We ran optB88-vdW//rev-vdW-DF2 on the reaction MoF6(g) + 7/6 Si3H8(g) → MoSi2(s) + 3/2 SiF4(g) + 14/3 H2(g), per MoF6 consumed (remark: this method missed its lab check, putting depositions too far uphill) and found that its electronic contribution to the reaction energy is -7.77 eV, its Gibbs reaction energy at 200 °C, all gases at 1 bar each is -9.70 eV, its Gibbs reaction energy at 300 °C, all gases at 1 bar each is -10.07 eV and its Gibbs reaction energy at 400 °C, all gases at 1 bar each is -10.44 eV.

When Al(N(CH3)3)* → Al* + N(CH3)3* on Al/Co-terminated CoAl(110) is calculated with harmonic transition-state theory on optB88-vdW//rev-vdW-DF2 (remark: the same calculation in rev-vdW-DF2 missed its lab check on barriers), the 200 °C forward rate constant, log10(k/s⁻¹) is 3.4, the 300 °C forward rate constant, log10(k/s⁻¹) is 5.2, the 400 °C forward rate constant, log10(k/s⁻¹) is 6.4 and the log10 of the reverse rate coefficient in s⁻¹ per surface site at 300 °C, for unit coverages of the reacting species is 9.5.

We ran DFT-r2SCAN on an O atom (bonded to 3 In and 1 Ga; 3.03 Å from the defect) at interstitial H (charge -1; as H on metal; nearest metals In at 1.9 Å, In at 2.3 Å, In at 2.7 Å, In at 3.2 Å and Ga at 3.4 Å) in amorphous In-Ga oxide (In:Ga = 1:1) (remark: not checked against measurements; a learned potential made the glass; usually not the lowest form at this charge; without the cell's charged background, about 0.2 eV higher per unit of positive charge; with the core hole its sign may differ) and found that its initial-state O 1s core-level binding energy shift relative to the O average in the defect-free film is 0.53 eV and its initial-state O 1s core-level shift (CLS) from the same atom's binding energy in the pristine structure is -0.27 eV.

When the gas-phase DI channel e⁻ + SiFCl2Br → 2e⁻ + SiCl2Br⁺ + F is calculated with PBE0-D3(BJ)//ωB97X-D3(BJ) (remark: not checked against measurements), the thermodynamic threshold (T = 0 K) is 14.11 eV.

We ran r2SCAN+rVV10 on wurtzite Ga0.75Sc0.25N with B on 2.08% of the cation sites (stress-free, one quasi-random Ga35Sc12BN48 cell) and found that its cell volume divided by the number of cation sites is 23.71 Å³, its axial ratio c/a is 1.586 and its mean internal coordinate u is 0.3843.

We ran RPBE//r2SCAN+rVV10 on the reaction SiH2Cl2(g) → SiH2Cl* + Cl* (dissociative adsorption; SiH2Cl goes to the Ge atom and Cl to the Si atom) at the two atoms of one dimer (bare Ge and bare Si) on otherwise H-covered Ge(001)-2×1 (2.56 nm² cell) (remark: not checked against measurements) and found that its adsorption energy before reaction (negative if bound) is 0.11 eV and its E(product) − E(separated reactants) is -1.20 eV.

We ran ωB97X-D3(BJ) on gaseous MoO2Cl(OEt)⁻ (doublet, anion of: chloro(ethoxo)dioxomolybdenum) and found that its largest O–Mo–O bond angle is 116 degrees.

When an isolated neutral Co–Br atom pair (lowest-lying electronic state obtained) is calculated with scalar-relativistic r2SCAN, the E(next) − E(lowest) for the electron configurations found at R = 0.35 Å is 0.55 eV, the E(next) − E(lowest) for the electron configurations found at R = 0.4 Å is 0.17 eV, the E(next) − E(lowest) for the electron configurations found at R = 0.45 Å is 0.30 eV, the E(next) − E(lowest) for the electron configurations found at R = 0.5 Å is 0.03 eV, the E(next) − E(lowest) for the electron configurations found at R = 1 Å is 0.01 eV and the E(next) − E(lowest) for the electron configurations found at R = 1.1 Å is 0.67 eV.

We ran r2SCAN+rVV10 on the reaction [C5H7O2]* + Ru(tmm)(CO)3 → [C5H7O2]Ru(tmm)(CO)2* + CO (Ru(tmm)(CO)3 = tricarbonyl(trimethylenemethane)ruthenium) at a full inhibitor layer of acetylacetone (enol) (bound by Hacac → C5H7O2* + ½ H2; 2.7 per nm²) on clean (111) facet of Cu (supercell area of 1.48 nm²) (remark: not checked against measurements; from a constrained structure, not a true saddle) and found that its ΔE‡ relative to the separated reactants is 1.73 eV and its activation barrier from the adsorbed state is 2.14 eV.

When gaseous CoCl2(PMe3) (name: dichloro(trimethylphosphine)cobalt) is calculated with ωB97M-V without VV10//ωB97X-D3(BJ) (remark: not checked against measurements), the rotationally averaged electronic polarisability in the static limit is 17.8 Å³.

When a free-standing (001) film of 6 cation layers cut from tetragonal (P42/nmc) Hf0.5Zr0.5O2 (indexed on a 3.6 × 3.6 × 5.2 Å cell, Hf and Zr in alternate planes, 1×2 cell, bare) is calculated with HSE06 on r2SCAN+rVV10 geometries (remark: not checked against measurements; it may have no barrier to the lower form; only metastable; the k-mesh can miss a band edge), the average ionization potential of the two surfaces is 8.34 eV, the E_vac − E_CBM averaged over both faces is 3.15 eV and the calculated band gap (counting any surface states) is 5.19 eV.

We ran CCSD(T)//ωB97X-D3(BJ) on the gas-phase ion-pair formation e⁻ + AlMe3(OMe2) → AlMe3⁻ + Me2O⁺ + e⁻ (remark: not checked against measurements) and found that its thermodynamic threshold (T = 0 K) is 10.83 eV.

We ran scalar-relativistic r2SCAN on an isolated neutral Zn–Tc atom pair (lowest electronic state found, unrestricted calculation) and found that its S² expectation value at an internuclear distance of 0.7 Å is 0.76, its S² expectation value at an internuclear distance of 0.8 Å is 0.76, its S² expectation value at an internuclear distance of 0.9 Å is 0.76, its S² expectation value at an internuclear distance of 1 Å is 0.76, its S² expectation value at an internuclear distance of 1.1 Å is 0.76 and its S² expectation value at an internuclear distance of 1.2 Å is 0.76.

When La-doped tetragonal (P42/nmc) HfO2 with La on 6.25% of cation sites and compensating vacancies on 1.56% of O sites (epitaxially strained to the (111) plane of the polar phase at +1% biaxial strain, in its own lowest-energy orientation, single Hf30La2O63 SQS) is calculated with DFT-PBEsol (remark: the same calculation in r2SCAN+rVV10 missed its lab check; the tetragonal cell is distorted, and is tetragonal only on average), the mean static dielectric constant at fixed strain is 32.8, the zero-frequency out-of-plane permittivity, strain-clamped, with the fourfold axis roughly 55° from the film normal is 28.3, the lowest principal low-frequency permittivity at constant strain, electronic plus ionic is 25.8, the intermediate principal static dielectric constant (strain-clamped) is 30.6 and the highest principal static relative permittivity at constant strain is 42.1.

We ran LAK on r2SCAN geometries on an O atom (bonded to 3 Ga at 1.87 to 2.08 Å) in amorphous Ga2O3 (defect-free, quenched sample 4) (remark: such values missed their lab check; a learned potential made the glass; the sign means little, as η is near 1) and found that its ¹⁷O quadrupole coupling constant (C_Q) is -4.22 MHz.

We ran CCSD(T)//PBE0-D3(BJ) on the gas-phase reaction Zr(iBu)(NMe2)3 → Zr(NMe2)3 + iBu (remark: not checked against measurements) and found that its bond strength as the dissociation enthalpy at T = 298 K is 295.4 kJ mol⁻¹.

We ran r2SCAN+rVV10 on V,N-codoped polar orthorhombic Hf0.5Zr0.5O2 (Pca2₁) with V on 12.5% of cation sites and N on 6.25% of anion sites (fully relaxed Hf14Zr14V4O60N4 supercell, one special quasi-random structure) and found that its mean V charge state from Bader partitioning, positive for electron loss is 2.19 e, its mean Hf charge state from Bader partitioning, positive for electron loss is 2.72 e, its mean Zr charge state from Bader partitioning, positive for electron loss is 2.68 e, its mean O charge state from Bader partitioning, positive for electron loss is -1.33 e and its mean N charge state from Bader partitioning, positive for electron loss is -1.20 e.

When a nearest-neighbor O_C–v_Si pair in 3C-silicon carbide (3C polytype, charge -1, spin 1/2, about Cs symmetry, nucleus: C with 3 Si at 1.78 to 1.80 Å, 3.31 Å from the atom with the most spin, mean of 2 alike) is calculated with PBEsol on HSE06 geometries (remark: not a gapped ground state in this method), the isotropic ¹³C hyperfine coupling constant is 59.7 MHz, the ¹³C anisotropic hyperfine parameter b (A∥ = a + 2b) is 19.4 MHz and the net spin within the atom's Voronoi cell is 0.232 electrons.

We ran HSE06 on r2SCAN geometries on an In atom (bonded to 5 O; 3.51 Å from the defect) at interstitial H (charge +1; as a hydroxyl; nearest metals Zn at 2.4 Å, In at 2.6 Å, Ga at 2.6 Å, In at 2.8 Å and In at 3.1 Å) in amorphous 5:1:3 indium-gallium-zinc oxide (remark: such values missed their lab check, which had only other elements; a learned potential made the glass) and found that its ¹¹⁵In NMR quadrupolar coupling parameter C_Q is -176 MHz.

We ran ωB97M-V//ωB97X-D3(BJ) on gaseous BCl2(NCO) (name: dichloro(isocyanato)borane) and found that its B 2p character of the added electron's orbital in the geometry-optimised anion is 41 %, its Cl 3p character of the added electron's orbital in the geometry-optimised anion is 17 %, its B 2s character of the added electron's orbital in the geometry-optimised anion is 15 %, its C 2p character of the added electron's orbital in the geometry-optimised anion is 7 %, its O 2p character of the added electron's orbital in the geometry-optimised anion is 4 % and its share of the attached electron's orbital in the relaxed anion not accounted for by the isolated atoms' occupied shells is 13 %.

We ran rev-vdW-DF2 on an adlayer of atomic O on Si-terminated Mo5Si3(110) (1.01 nm² cell) (remark: not checked against measurements; lies above a mixture of thinner and denser layers in rev-vdW-DF2) and found that its adlayer formation energy per adsorbate at 11.9/nm², with gas-phase O2 as the reference state is -3.41 eV.

We ran ωB97M-V/SMD//B3LYP-D4 on the second intermediate in the aqueous cleavage of the Si-N bond of Si(NHSiH3)2F-NHSiH3 (a cluster model of silicon nitride) by H2PO4⁻ (3 further explicit waters, etchant at 1 mol/L, associative path; at this point: adduct) and found that its Wiberg bond order (WBO) of the silicon–nitrogen bond to the leaving group is 0.42, its q_IAO(central Si) is 1.78 e, its intrinsic atomic orbital (IAO) charge of the departing nitrogen is -0.94 e and its Wiberg bond order of the new Si–O bond is 0.62.

We ran r2SCAN-D4//ωB97X-D3(BJ) on gaseous Nb(NEt2)2⁻ (triplet, anion of: bis(diethylamido)niobium) (remark: the singlet is spin-contaminated, so the true gap is probably about twice this) and found that its E(singlet) − E(triplet) is 0.13 eV.

When an O atom (bonded to 1 In and 3 Zn; 3.69 Å from the defect) at an O vacancy (charge +2; the missing O was bonded to 2 In and 1 Ga; nearest metals Ga at 2.4 Å, In at 2.6 Å, Ga at 3.2 Å, In at 3.3 Å and Zn at 3.4 Å) in amorphous In-Ga-Zn oxide (In:Ga:Zn = 3:1:2) is calculated with DFT-r2SCAN (remark: such values missed their lab check; a learned potential made the glass), the ¹⁷O quadrupole coupling constant (C_Q) is 3.13 MHz and the EFG tensor asymmetry is 0.20.